Simulation summary

formula  method  remark  reaction energy (each species adsorbed separately) [eV]
the reaction TiHF3* + H* → TiF3* + H2* on Al-terminated γ-TiAl(110)  r2SCAN+rVV10//rev-vdW-DF2  this method puts whole depositions too far uphill; the energy of spin polarization is rev-vdW-DF2's; the slab's lower magnetic state isn't used  1.36
CC(CF<sub>3</sub>)O* → CF<sub>3</sub>CO* + C* on Ru(0001)  rev-vdW-DF2  not checked against measurements  -0.09